formula	space group	case	theory	remark	result
tetragonal In4Al2Sb3As3	P-4m2, no. 115	(001) plane strained biaxially by +2.4%	DFT (PBEsol)	doubtful	refractive index at 589 nm 3.909; extinction coefficient at 589 nm 1.335
MgCd3	Pmmn	on the lattice of MgAg3	r2SCAN meta-GGA	doubtful	refractive index at 589 nm 3.863
B2 TiIr	-	-	DFT (PBEsol)	doubtful: two programs disagree under PBEsol	refractive index at 589 nm 3.487; extinction coefficient at 193 nm 2.356
Au6ZnGa	Pmmm	-	DFT (PBEsol)	-	refractive index at 589 nm 1.053; extinction coefficient at 193 nm 1.745
tetragonal In3Au2P5	P4/mmm, no. 123	-	r2SCAN meta-GGA	doubtful	refractive index at 589 nm 2.498; extinction coefficient at 193 nm 2.203
cubic V6GePb	Pm-3, no. 200	under an applied pressure of 6 GPa	DFT (PBEsol)	doubtful: two programs disagree under PBEsol	refractive index at 589 nm 3.099; extinction coefficient at 589 nm 3.163
tetragonal Ag4Ge	P4/nbm, no. 125	-	DFT (PBEsol)	doubtful: two programs disagree under PBEsol	refractive index at 589 nm 2.708; extinction coefficient at 589 nm 4.253; refractive index at 193 nm 0.996
tetragonal Al5N3As2	I4/mmm, no. 139	-	MS-B86bl	doubtful	refractive index at 589 nm 3.035; extinction coefficient at 193 nm 2.135